crystal  case  theory  result
Be-Hf co-doped wurtzite GaN with 4.17% Be and 4.17% Hf on the cation sites  unstressed, disorder represented by a single Ga₄₄Be₂Hf₂N₄₈ quasirandom cell  r²SCAN+rVV10  mean Bader charge of Ga 1.66 e; mean Bader charge of Be 1.73 e; mean Bader charge of Hf 2.34 e; mean Bader charge of N -1.69 e
sphalerite-structure GaN:(Ca,Sn) with 4.17 at.% Ca and 4.17 at.% Sn relative to all cations  unstressed, disorder represented by a single Ga₄₄Ca₂Sn₂N₄₈ quasirandom cell  r²SCAN+rVV10  mean Bader charge of Ga 1.65 e; mean Bader charge of Sn 2.01 e; mean Bader charge of Ca 1.43 e; mean Bader charge of N -1.65 e
sphalerite-structure GaN:(Sr,Ge) with 12.5 at.% Sr and 12.5 at.% Ge relative to all cations  unstressed, disorder represented by a single Ga₃₆Sr₆Ge₆N₄₈ quasirandom cell  r²SCAN+rVV10  mean Bader charge of Ga 1.63 e; mean Bader charge of Ge 2.02 e; mean Bader charge of Sr 1.44 e; mean Bader charge of N -1.65 e
sphalerite-structure GaN:(Ca,Nb) with 16.7 at.% Ca and 8.33 at.% Nb relative to all cations  unstressed, disorder represented by a single Ga₃₆Ca₈Nb₄N₄₈ quasirandom cell  r²SCAN+rVV10  mean Bader charge of Ga 1.62 e; mean Bader charge of Nb 2.33 e; mean Bader charge of Ca 1.44 e; mean Bader charge of N -1.65 e
layered hexagonal (held flat) GaN with Dy on 4.17% of the cation sites  stress-free, one quasi-random Ga46Dy2N48 cell  r²SCAN+rVV10  mean Bader charge of Ga 1.70 e; mean Bader charge of Dy 1.91 e; mean Bader charge of N -1.71 e
layered hexagonal (held flat) GaN with Li on 2.08% of the cation sites and Ti on 4.17% of the cation sites  stress-free, one quasi-random Ga45Ti2LiN48 cell  r²SCAN+rVV10  mean Bader charge of Ga 1.71 e; mean Bader charge of Ti 2.06 e; mean Bader charge of Li 0.88 e; mean Bader charge of N -1.70 e